Computed values

With RPBE ΔSCF on r2SCAN+rVV10 geometries, we obtain for a surface Ru atom (bonded to 6 Al and 4 Ru, and to Hf and I of the adsorbate; 0.1 Å above the adsorbate-free surface's top heavy atom; one of 2 alike) beside intact adsorbed HfI4 on clean RuAl(110) (coverage 1.00 × 10¹⁴ cm⁻²) (remark: its lab check passed, but had no case like this; partly dissociated, with a bond stretched by over 18%) a Ru 3d5/2 CLS relative to the substrate component of 0.35 eV.